First-principles data

[DFT (r2SCAN)] VPd₂Pt₆ (space group C2/m): theoretical band gap = 0.00 eV
[DFT (r2SCAN)] YScAu₄Ga₂ (space group R3̄m): bulk modulus = 105 GPa
[DFT (r2SCAN)] BaCuAs₂ (space group Fmm2): optical reflectivity R at 450 nm = 33 %, optical reflectivity R at 550 nm = 33 %, optical reflectivity R at 633 nm = 38 %, optical reflectivity R at 650 nm = 38 %
[DFT (r2SCAN)] TiNiAl₂ (space group P4/mmm): abs(C_Q) for Ni = 6.46 MHz, highest nuclear quadrupole resonance frequency of nickel = 3.23 MHz, electric field gradient V_zz at Al = -0.94 ×10²¹ V/m², Al-site field-gradient asymmetry parameter = 0.00, abs(C_Q) for Al = 3.33 MHz, highest nuclear quadrupole resonance frequency of aluminum = 0.998 MHz